1. reaction cyclo[CH2CH2CH2CHCHCH]* → chd* + H* on Si-terminated C54-TiSi2(111), chd: 1,3-cyclohexadiene: r2SCAN+rVV10//rev-vdW-DF2 (remark: not checked against measurements) reaction energy (each species adsorbed separately) 0.42 eV
2. elementary step CFO* + * → CO* + F* on Ru(0001): r2SCAN+rVV10//rev-vdW-DF2 (remark: not checked against measurements) reaction energy (each species adsorbed separately) -1.15 eV
3. O vacancy near the amorphous HfO$_{2}$/amorphous SiO$_{2}$ interface, a-HfO$_{2}$ side, 2.7 Å from interface 1, site with 3 Hf nearest neighbors: hybrid DFT (HSE06) (remark: one site in one model; not converged with the cell's size; this method missed its lab check; includes rebonding) vertical level above valence band of amorphous HfO2 (charge +1 to 0) 5.29 eV, relaxation energy after the vertical transition (charge +1 to 0) 0.92 eV, vertical level above valence band of amorphous HfO2 (charge 0 to +1) 3.06 eV, relaxation energy after the vertical transition (charge 0 to +1) 1.31 eV, mass-weighted displacement ΔQ between the charge states (+1/0) 17.9 amu^½ Å
4. the gas-phase dissociative ionization e⁻ + GaMe2(OH2) → GaMe(OH2) + CH3⁺ + 2 e⁻: PBE0-D3(BJ)//ωB97X-D3(BJ) (remark: not checked against measurements) thermochemical threshold energy at 0 K 11.53 eV
5. dissociative attachment process e + SbOBr → O + SbBr⁻ in the gas phase: B2GP-PLYP-D3(BJ)//ωB97X-D3(BJ) (remark: not checked against measurements) thermochemical threshold energy at 0 K 2.95 eV
6. the gas-phase dissociative ionization e⁻ + ZnMeF → ZnF + CH3⁺ + 2 e⁻: r2SCAN-D4//ωB97X-D3(BJ) (remark: not checked against measurements) thermochemical threshold energy at 0 K 13.22 eV
7. BHN(C(CH$_{3}$)(NCH$_{3}$))(CH$_{3}$)* → Me-amd* + BH* on the Cu(111) surface, Me-amd: N,N'-dimethylacetamidinate: RPBE//rev-vdW-DF2 (remark: not checked against measurements) reaction energy (each species adsorbed separately) 0.97 eV
8. F interstitial in an amorphous In-Ga mixed oxide (In:Ga = 1:1 by moles of metal), fluoride site at q = -1, F–Ga bond lengths 1.99 and 2.07 Å, Fermi level at the CBM, referenced to ½F$_{2}$: HSE06 (relaxed in HSE06) (remark: a learned potential made the glass; not checked against measurements; one site in one model) formation energy (charge -1) -3.20 eV